[HSE06] CuLaO3 (010) (Ama2), d_slab = 6.3 Å: VBM depth below vacuum = 5.70 eV
[HSEsol+SOC] HfTiSi (P4/nmm), (101) surface, 9.9 Å film: calculated band gap Eg = 0.00 eV